| formula | symmetry | case | method | remark | result | experiment |
|---|---|---|---|---|---|---|
| InAu₂BiSb₂ | R3m | (112̄0) surface, 7.0 Å film | DFT (PBE) | - | work function φ 4.30 eV | - |
| InBAl₂P₄ | Pmm2 | - | DFT (PBEsol) | - | calculated band gap Eg 0.48 eV | - |
| CsRb3F4 | Pm-3m | - | PET-MAD-S 1.6 (machine-learned potential) | - | shear modulus (VRH average) 13.03 GPa; isotropic Young's modulus in the Voigt–Reuss–Hill (VRH) scheme 33.77 GPa; max. Γ phonon freq. (computed cell) 199.5 cm-1; mixing enthalpy with respect to Fm3̄m RbF and Fm3̄m CsF 15.89 meV atom⁻¹; νH 0.295; polycrystalline longitudinal sound velocity 3.316 km/s | - |
| NbWTeS3 | - | sheet | WC | doubtful | average DOS within approximately ±0.4 eV of the Fermi level 0.495 states/eV per atom | - |
| FePd | P6₃/mmc | - | DFT (PBE) | - | net magnetization 1.63 μB per atom | FePd (disordered fcc, Fm-3m): saturation moment per atom = 1.5 μB (298 K, atomically disordered) |
| ZrNb2 | Fd-3m | - | TPSS | - | average DOS within approximately ±0.4 eV of the Fermi level 1.557 states/eV per atom | - |
| Ga8TeSe3S4 | - | sheet | DFT (PBEsol) | doubtful | electron affinity 3.92 eV | - |
| rock-salt PbSe | Fm3̄m | neutral vacant Pb site (VPb), 32-atom cell | DFT (r2SCAN) | - | total spin magnetic moment of the cell 0.000 Bohr magnetons; max. atomic spin moment ms 0.000 Bohr magnetons | - |
| fcc Cu | - | (110) surface, 7.5 Å film | DFT (LDA) | - | work function φ 4.85 eV | work function = 4.5 eV (single crystal, (110) face, angle-resolved photoemission) |
| TiSnO4 | Cmmm | V substituting for Ti, 1 in 4 | DFT (PBEsol) | - | total spin magnetic moment of the cell 1 Bohr magnetons; max. atomic spin moment ms 0.872 Bohr magnetons | - |
| Au₃Mg₂Zn | P3̄m1 | - | DFT (PBEsol) | - | average DOS within approximately ±0.4 eV of the Fermi level 0.259 states/eV per atom; max. Γ phonon freq. (computed cell) 263.5 cm-1; polarization-averaged intraband plasma energy 8.303 eV; Drude ħω_p (ab-plane component) 8.272 eV; Drude ħω_p (c-axis component) 8.363 eV; directionally averaged resistivity–mean free path product 9.376 10⁻¹⁶ Ω m² | - |
| TeO₃ | Pnma | (100) surface, 13.2 Å film | RPBE+D3 | doubtful: it includes the strain energy of another functional's geometry | surface energy γ 1.26 J/m^2 | - |
| ReFe₃ | P6₃/mmc | Ti-on-Re substitution (TiRe), 1 in 6 | DFT (PBE) | - | near-EF spin polarization -14.51 %; max. atomic spin moment ms 0.338 Bohr magnetons | - |
| PdSe2 | Pa-3 | (010) surface, 6.4 Å film | DFT (PBEsol) | - | surface energy γ 0.32 J/m^2 | - |
| TaV₂C₃ | Immm | - | PET-MAD-S 1.6 (machine-learned potential) | - | V/N 9.7 Å³ per atom | - |
| TiMo2 | Fmmm | (010) surface, 4.6 Å film | DFT (PBE) | - | surface energy γ 2.44 J/m^2 | - |
| Cu₃TaTeSe₃ | R3m | - | DFT (r2SCAN) | doubtful: it includes the strain energy of another functional's geometry | mixing enthalpy with respect to P4̄3m Cu₃TaTe₄ and P4̄3m Cu₃TaSe₄ -0.435 meV atom⁻¹ | - |
| InGaP₂ | Pmn2₁ | (100) surface, 4.0 Å film | PBEsol+D3(BJ) | - | IP 5.73 eV | - |
| CaGa₂P₂ | P6₃/mmc | neutral H interstitial defect (Hᵢ), 30-atom cell | MS2 | doubtful | total spin magnetic moment of the cell 0.404 Bohr magnetons; max. atomic spin moment ms 0.029 Bohr magnetons | - |
| Al₄SbAs₂P | P4̄2m | - | DFT (PBEsol) | - | formation energy -0.36 eV per atom | - |
| CdMg2ZnSe4 | P-42m | - | DFT (PBE) | - | me* 0.14 m_0 | - |
| MgZnLa₄O₈ | Cmmm | - | revTPSS | - | me* 0.53 m_0 | - |
| AsPN₂F₄ | Cm | Si-on-N substitution (SiN) (site 1 of 2), 1 in 6 | DFT (LDA) | - | calculated largest spacing between adjacent energy levels near the Fermi level 1.524 eV; calculated E_LUMO − E_HOMO 0.411 eV | - |
| MoB₄ | Immm | (110) surface, 5.1 Å film | DFT (LDA) | - | work function φ 5.21 eV | - |